{"formula": "TiW2CrN2", "sg": "P4mm", "case": "(110) surface, 4.2 Å film", "xc": "MACE-MPA-0 (machine-learned potential)", "surface energy per unit area [J m-2]": 1.86}
{"formula": "VNbO4", "sg": "Cm", "case": "neutral V-on-Nb antisite (site 2 of 2), 36-atom cell", "xc": "HSE06 hybrid DFT", "density of states within about 0.4 eV of the Fermi energy [states/eV per atom]": 0.034, "spin polarization ratio near the Fermi energy [%]": 88.23, "net spin magnetic moment per cell [Bohr magnetons]": 12, "maximum local spin moment [Bohr magnetons]": 1.539}
{"formula": "D022 NbAl3", "sg": "I4/mmm", "case": "In substituting for Nb, 11.1% In", "xc": "r2SCAN meta-GGA", "density of states within about 0.4 eV of the Fermi energy [states/eV per atom]": 0.247}
{"formula": "MnSi2", "sg": "I4/mmm", "case": "(001) surface, 14.6 Å film", "xc": "HSE06 hybrid DFT", "density of states within about 0.2 eV of the Fermi energy [states/eV per atom]": 0.187, "spin polarization ratio near the Fermi energy [%]": -41.99, "maximum local spin moment [Bohr magnetons]": 2.811}
{"formula": "AuAg4", "sg": "#87", "case": "(110) surface plane, t_film = 9.1 Å", "xc": "WC+SOC", "density of states within about 0.2 eV of the Fermi energy [states/eV per atom]": 0.321}
{"formula": "Ti5Ru8Al3", "sg": "#10", "case": "Ru_Ti (q = 0) center (next to 1 Al, 8 Ru and 5 Ti), periodic cell with 32 atoms", "xc": "r2SCAN meta-GGA", "density of states within about 0.4 eV of the Fermi energy [states/eV per atom]": 0.480}
{"formula": "Y4SnN2S", "sg": "#187", "case": "Te_S center, 1 of 4 replaced", "xc": "r2SCAN meta-GGA", "ΔE_sub [eV]": 2.70}
{"formula": "CuInSiTe4", "sg": "#82", "case": "Zn_Cu center, 1 of 5 replaced", "xc": "GGA-PBEsol", "remark": "doubtful", "ΔE_sub [eV]": 0.18}
{"formula": "Hf5ZrC3N3", "sg": "P3m1", "case": "Ti substituting for Hf (site 3 of 5), 1 in 15", "xc": "r2SCAN meta-GGA", "density of states within about 0.4 eV of the Fermi energy [states/eV per atom]": 0.213}
{"formula": "TiVAl2", "sg": "#123", "case": "(110) surface plane, t_film = 3.8 Å", "xc": "DFT-LDA", "remark": "doubtful: it includes the strain energy of another functional's geometry", "surface energy per unit area [J m-2]": 2.08}
{"formula": "Y4ZnPdAu2Al8", "sg": "#8", "xc": "GGA-PBEsol", "formation energy per atom [eV/atom]": -0.67}
{"formula": "Pd7Cu4In", "sg": "#2", "xc": "HSE06 hybrid DFT", "computed band gap [eV]": 0.00}
{"formula": "FeRu3Co2Ni2", "sg": "#42", "xc": "BEEF-vdW", "remark": "doubtful: it includes the strain energy of another functional's geometry", "formation energy per atom [eV/atom]": 0.16}
{"formula": "Ni4Pd2InSn", "sg": "#38", "xc": "OFR2", "remark": "doubtful: it includes the strain energy of another functional's geometry", "mixing energy relative to Ni6InSn and Pd6InSn in the P-6m2 structure [meV atom⁻¹]": 35.90}
{"formula": "Al2C", "sg": "P63/mmc", "case": "Pb substituting for Al, 1 in 36", "xc": "PET-OMat-S (machine-learned potential)", "ΔE_sub [eV]": 2.82}
{"formula": "TiNbMo5", "sg": "#42", "xc": "r2SCAN+rVV10", "density of states within about 0.4 eV of the Fermi energy [states/eV per atom]": 0.771}